Computed values

1. rhombohedral Rh₇As₅Se₁₁ (R3, no. 146), temperature: 600, bands: hse06, carriers: electrons, doping: 19: r2SCAN's bands fitted to HSE06's (with spin-orbit coupling) E_CBM − E_VBM of the bands used (HSE06+SOC) 1.25 eV